First-principles data

## BaHfSb2O8 (P-3m1)
LDA results
average electron effective mass: 0.42 m_e

## NbMo2S3Te2Se (Cm)
r2SCAN+rVV10+SOC results
remark: doubtful: it includes the strain energy of another functional's geometry
formation energy from the elements: -0.81 eV per atom

## CuLa2OP2 (C2/m, #12), (001)-plane biaxial strain: -1%
r²SCAN results
mean atomic volume: 19.9 Å^3/atom

## CoFePt5 (R3m, #160), +1% [0001] uniaxial strain
GGA-PBEsol results
avg. transverse strain εT: -0.257 %

## Ag3Au4Co2In (Amm2, #38)
r2SCAN+rVV10 results
remark: not the ground state
net spin moment: 0.42 Bohr magnetons per atom

## CoPd2 (Immm, #71), (001)-plane biaxial strain: +2.25%
WC results
net spin moment: 0.89 Bohr magnetons per atom

## Cu3Nb2Ru (P63/mmc, #194)
HSE06 results
density of states within about 0.4 eV of the Fermi energy: 0.644 states/eV per atom
GH: 46.49 GPa
polycrystalline Young's modulus (Hill): 129.1 GPa
elastic constant C11: 266.4 GPa
elastic constant C12: 224.9 GPa
elastic constant C13: 116.4 GPa

## PbS6Zn5 (P3m1, #156)
GGA-PBEsol results
formation energy from the elements: -0.71 eV per atom

## CoS5Sb3Se3 (Cm, #8)
r2SCAN+rVV10 results
average nearest-neighbor distance: 2.460 Å
b-axis lattice constant: 7.271 Å
average distance from the Co site to its 6 nearest neighbors: 2.337 Å

## CrMgRh2 (P4/mmm, #123)
r²SCAN results
bulk modulus B0: 152 GPa

## Mg2MnO6W (P21/c, #14), ferromagnetic (001) planes stacked antiferromagnetically
GAM results
mean atomic volume: 11.2 Å^3/atom

## AlGa2N3 (P3m1, #156), (0001)-plane biaxial strain: -2%
HSE06 results
mean atomic volume: 10.7 Å^3/atom

## SSn5Te4 (Imm2, #44), under 4 GPa
PET-MAD-S 1.6 (machine-learned potential) results
mean atomic volume: 28.8 Å^3/atom

## As2BaGeSr (P21, #4), (001)-plane biaxial strain: +1.5%
r²SCAN results
mean atomic volume: 30.7 Å^3/atom

## Cu4Ni3Pt (P2/m, #10)
r²SCAN results
average distance from the Ni site to its 12 nearest neighbors: 2.551 Å

## Al4AuNiSr2 (Amm2, #38), (001)-plane biaxial strain: -2%
r²SCAN results
lattice parameter a: 7.167 Å
b-axis lattice constant: 4.085 Å
unit-cell parameter c: 11.75 Å
density: 5.202 g cm⁻³
average nearest-neighbor distance: 2.628 Å
smallest first-neighbour distance of aluminum: 2.411 Å